Simulation summary

| formula | symmetry | case | theory | remark | result |
|---|---|---|---|---|---|
| reaction Ti(N(CH3)2)4(g) + 3/2 [AlI3]2(g) + 5/2 H2(g) → Al3Ti(s) + 4 CH3NCH2(g) + 9 HI(g) | - | - | ωB97M-V with measured sublimation enthalpies and rev-vdW-DF2's formation energy of the solid | this method missed its lab check | change in enthalpy on reaction, ΔH, at 298 K 13.76 eV |
| electron-attachment-induced OH loss from gas-phase AlCl2(OH) giving AlCl2⁻ | - | - | PBE0-D3(BJ)//ωB97X-D3(BJ) | not checked against measurements | reaction threshold energy from thermochemistry at 0 K 2.95 eV |
| Ru(cyclo[C(CH(CH2)(CH3))CHCHC(CH3)CHCH])(chd) adsorbed on Ru(10-15) | - | chd: 1,3-cyclohexadiene | RPBE//rev-vdW-DF2 | the same calculation in rev-vdW-DF2 missed its lab check | formation energy relative to Ru(s), CH$_4$(g) and H$_2$(g) 17.10 eV |
| gas-phase formation of Ga(CH$_3$)$_2$Cl and SiH$_2$ClCH$_3$ from Ga(CH$_3$)$_3$ and SiH$_2$Cl$_2$ via ligand exchange | - | - | ωB97M-V//ωB97X-D3(BJ) | not checked against measurements | Δ‡H at 298 K (singlet PES, referenced to separated reactants) 90.1 kJ/mol |
| non-crystalline In–Ga–Zn oxide with [In]:[Ga]:[Zn] = 3:2:1 | - | O atom (bonded to 2 Ga and 1 Zn; 3.59 Å from the defect) at interstitial H (charge +1; as a hydroxyl; nearest metals Ga at 2.4 Å, In at 2.6 Å, Zn at 2.6 Å, Ga at 2.8 Å and In at 3.1 Å) | r²SCAN | not checked against measurements; a learned potential made the glass; without the cell's charged background, about 0.2 eV higher per unit of positive charge; with the core hole its sign may differ | initial-state O 1s core-level binding energy shift relative to the O average in the defect-free film -0.24 eV; initial-state contribution to the O 1s binding energy shift, referenced to the same atom with no defect present 0.14 eV |
| twinned bicrystal of MnP-type NiSi with carbon in the interstices of its (101) twin boundary | - | solute coverage of 0.99 nm⁻² | RPBE | not checked against measurements; a lower structure may exist | energy of segregation from the same kind of site in bulk NiSi to the most stable site (negative if bound) -1.15 eV |
| TiO$_2$ in the rutile structure with Ti partially replaced by Be and Ta (1 and 2, respectively, in 16 formula units) | - | lowest-energy configuration in the search, zero-stress geometry, symmetry Cm, a ≤ b along the parent rutile axes | PBEsol on r²SCAN+rVV10 geometries | this method missed its lab check; the rutile cell is partly reconstructed; the rutile cell can't hold a distortion that may lower it | electronic contribution to the permittivity along a 6.63; electronic dielectric constant ε$_∞$ along b 6.70; clamped-ion dielectric constant in the c direction 7.70 |
| BCl$_3$ on hydroxylated w-ZnO(0001) with 5.6 bridge-bonded OH per nm² | - | associative (non-dissociative) adsorption at 0.92 nm⁻² | rev-vdW-DF2//r²SCAN+rVV10 | not checked against measurements; the slab has an unscreened polarization field; at best metastable, as a reacted form is lower in r2SCAN+rVV10; a bond of the surface opens | E$_{ad}$ (negative values indicate attraction to the surface) -2.50 eV |
| Ba$_3$Al$_2$Sn$_2$ | Immm | r2SCAN-relaxed structure, a < b < c | r²SCAN+SOC | - | average carrier speed at the Fermi level 4.03 ×10⁵ m/s |
| amorphous TiO2 with 4.1 OH per nm² | - | reaction O-H* + HfCpCl3 → O-HfCl3* + CpH (HfCpCl3 = trichloro(cyclopentadienyl)hafnium), 1.46 nm² cell | r²SCAN+rVV10 | this method missed its lab check on barriers; one patch of a glass that a learned potential made | activation barrier from the adsorbed state 1.17 eV; E$_{TS}$ − E(separated reactants) -0.65 eV |
| amorphous In-Zn oxide (In:Zn = 2:1) | - | In atom (with a share of the trapped electrons; neighbours O at 2.12, 2.24, 2.31 and 2.32 Å; nearest metal In at 3.04 Å; 1.41 Å from the defect) at an O vacancy (charge 0; the missing O was bonded to 3 In; nearest metals In at 1.4 Å, In at 2.1 Å, In at 2.4 Å, In at 3.3 Å and In at 3.3 Å) | HSE06 ΔSCF on r²SCAN geometries | not checked against measurements; a learned potential made the glass | In 3d core-level shift (CLS) from the mean In binding energy in the pristine film -0.07 eV |
| a rearranged form of bare β-Si3N4(0001), after replacing 0.7 N per nm² by 3 Cl each | - | 1.50 nm² cell | RPBE//r²SCAN+rVV10 | a rebuilt layer, which a real surface needn't reach | change in vacuum level on surface modification, aligned to the potential in the slab interior 0.18 eV |
| gas-phase protolysis WH2Cp2 + HI → WH2CpI + CpH | - | - | transition-state theory with Eckart tunneling on ωB97M-V//ωB97X-D3(BJ) | this method missed its lab check on rates | log10 of the fraction of collisions leading to reaction at 100 °C (high-pressure limit) -16.7; log10 of the fraction of collisions leading to reaction at 200 °C (high-pressure limit) -14.0; log10 of the fraction of collisions leading to reaction at 300 °C (high-pressure limit) -12.2; log10 of the fraction of collisions leading to reaction at 400 °C (high-pressure limit) -11.0 |
| adsorbed CH$_3$C layer on Mo–N-terminated β-phase Mo$_2$N(001) | - | periodic surface cell of 1.08 square nanometres | r²SCAN+rVV10//rev-vdW-DF2 | not checked against measurements; a forced packing, past saturation | average formation energy per adsorbate at a coverage of 10.2 nm⁻², relative to gas-phase CH$_4$ and H$_2$ 2.41 eV |
| gaseous Cu(NMe2) | - | name: (dimethylamido)copper | B2GP-PLYP-D3(BJ)//ωB97X-D3(BJ) | not checked against measurements | first vertical ionization energy 7.08 eV; vertical electron affinity 0.73 eV; EA_ad 0.80 eV; vertical photodetachment energy of the anion 0.91 eV |
| Pca2₁ Hf$_{0.5}$Zr$_{0.5}$O$_2$ with 6.25% La on cation sites, compensated by vacancies on 1.56% of O sites | - | in-plane lattice fixed to the polar phase's (001) plane at +1% biaxial strain, most stable orientation of this phase, one Hf$_{15}$Zr$_{15}$La$_2$O$_{63}$ special quasirandom structure | PBEsol | not checked against measurements | film energy relative to the polar orthorhombic phase (Pca2_1) film -5.1 meV per formula unit |